Calculations on a Re substitutional on Hf (Re_Hf) in 1T-hafnium(IV) selenide (substituted fraction x = 1/18) with r2SCAN+rVV10 yield a net magnetic moment of the simulation cell (spin only) of 3 Bohr magnetons and a largest atomic spin magnetic moment of 2.041 Bohr magnetons.

Calculations on a Re substitutional on Mn (Re_Mn) in Ge2MnSe4 in R-3m (substituted fraction x = 1/4) with r2SCAN+rVV10 yield an average DOS within approximately ±0.4 eV of the Fermi level of 0.315 states/eV per atom and a largest atomic spin magnetic moment of 4.123 Bohr magnetons.

Calculations on a neutral Nb monovacancy (V_Nb) (site 1 of 2) in Ta5Nb3C8 in P4/mmm (32-atom host supercell, chemical potentials taken from the elemental phases) with r2SCAN+SOC (remark: doubtful: it includes the strain energy of another functional's geometry) yield a formation energy E_f of 3.99 eV.

Calculations on the (100) facet of LaFeCN in P4/nmm (5.4 Å slab) with PBEsol+DMFT yield a calculated band gap E_g of 0.00 eV.

With PET-MAD-S 1.6 (machine-learned potential), we obtain for Ba3CaTe3Se in Amm2 a heat of formation of -2.13 eV/atom.

With r2SCAN+SOC, we obtain for a Mg substitutional on In (Mg_In) (8-fold site) in La9Ru4In5 in I4/mmm (substituted fraction x = 1/10) (remark: doubtful: it includes the strain energy of another functional's geometry) a ΔE_sub of 1.35 eV.

Calculations on neutral H in an interstitial position (H_i) in Na3Ca3AlSb4 in P6_3mc (44-atom supercell) with DFT-LDA (remark: doubtful) yield a net magnetic moment of the simulation cell (spin only) of 0.001 Bohr magnetons and a largest atomic spin magnetic moment of 0.000 Bohr magnetons.

With optPBE-vdW, we obtain for the (11-20) surface of LiCeCu2P2 in P-3m1 (7.9 Å film) an average DOS within approximately ±0.2 eV of the Fermi level of 1.094 states/eV per atom, a spin polarization near the Fermi level of 88.22 % and a largest atomic spin magnetic moment of 0.955 Bohr magnetons.

Calculations on the (010) surface of Au6Ag2Ge in Cmmm (14.1 Å film) with GGA-PBEsol yield a surface energy σ of 1.07 J m-2.

Calculations on a neutral Te monovacancy (V_Te) (next to 2 Cd and 2 Zn) in CdZn3Te4 in Pmm2 (32-atom host supercell, chemical potentials taken from the elemental phases) with TPSS (remark: doubtful: it includes the strain energy of another functional's geometry) yield a formation energy E_f of 2.07 eV.

Calculations on the (11-20) facet of CaIrGaAl in R3m (8.5 Å slab) with HSE (remark: doubtful: it includes the strain energy of another functional's geometry) yield a surface energy σ of 1.34 J m-2.

With DFT-LDA, we obtain for Zr6MnBi2 in P-62m (remark: doubtful: it includes the strain energy of another functional's geometry) a heat of formation of -0.34 eV/atom.